Crystal & Symmetry & System & Theory & Calculated band gap [eV] \\
\hline
titanium tetrachloride & P2/c, No. 13 & - & PBE+D3(BJ) & 2.40 \\
La2PbHfO6 & P4/mmm, No. 123 & - & GGA-PBEsol & 0.00 \\
hafnium disulfide & - & atomically thin sheet, uniaxial ε = -1% along the shortest lattice translation & GGA-PBEsol & 1.07 \\
In2PAs & R3m & - & PBE0 & 1.21 \\